PBE0@PBE predicts that the (100) surface of Cs3BrI2 (Cmmm) (9.4 Å film) has a computed energy band gap of 4.94 eV.

MS2 predicts that Al3In2As5 (Imm2, No. 44) has a computed energy band gap of 1.43 eV.

LDA predicts that ZrHfSr2S2O4 (I4/m, No. 87) has a computed energy band gap of 2.56 eV.

LAK gives a (001)-oriented surface of cubic scandium mononitride (slab thickness = 20.3 Å) a computed energy band gap of 0.48 eV. As measured, bulk ScN (Fm-3m) has a band gap of 0.9 eV.